DFT results

Crystal & Space group & Functional & Result \\
\hline
GdRuGe & Pnma & r2SCAN & elastic modulus c11 195 GPa; elastic modulus c12 82.6 GPa; elastic modulus c13 92.4 GPa; elastic modulus c22 202 GPa; elastic modulus c23 110 GPa; elastic modulus c33 171 GPa \\
Cs₄Rb₂BiAs & P6̄m2, No. 187 & r2SCAN shifted to the HSE06 gap+SOC & calculated energy difference ΔE (absorption onset minus band gap) 0.34 eV; direct absorption onset at α = 10 μm⁻¹ 1.34 eV; α at 589 nm (direct transitions only) 22 per μm; theoretical maximum power conversion efficiency of a 0.5 μm thick solar cell from direct absorption 2.2 % \\